Computed values

formula; symmetry; system; method; remark; surface energy per unit area [J m-2]
BeAg2SnTe4; I-42m; (100) slab, 12.1 Å film; HSE06; doubtful: it includes the strain energy of another functional's geometry; 0.42
IrBi2; C2/m; (110) slab, 7.8 Å film; TM; doubtful: it includes the strain energy of another functional's geometry; 1.08
Ti2TaZn; P4/mmm; (110) slab, 6.8 Å film; MACE-MPA-0 (machine-learned potential); doubtful: the cells may differ in a second way, such as a distortion that only some of them made, so their differences needn't come from the stated change; 1.76
TiAgCuAl; P4mm; (110) slab, 6.0 Å film; EAM (force field); -; 1.22
ScV2; I4/mmm; (100) slab, 7.9 Å film; rev-vdW-DF2; doubtful: it includes the strain energy of another functional's geometry; 2.14
MgZnTe2; I-42d; (110) slab, 15.5 Å film; PBEsol; -; 0.35
Heusler TiPd2Sn; -; (110) slab, 6.8 Å film; TM; doubtful: it includes the strain energy of another functional's geometry; 1.68
CaY2Ru; P4/mmm; (110) surface, 7.2 Å film; PBEsol; -; 1.00